Simulation summary

| formula | space group | case | theory | distance of the lowest-energy site from the dislocation core centre, charge state +2 [Å] | excess Voronoi volume, in the undecorated dislocation core, of the lowest-energy site for defect charge +2 [%] |
|---|---|---|---|---|---|
| zinc selenide | F-43m | Se vacancy at the Se-core 30° Shockley partial, Burgers vector 1/6⟨112⟩, line direction ⟨110⟩, glide plane (111), lowest-energy core found, one defect per 16.0 Å of line | DFT-r2SCAN | 1.9 | -0.4 |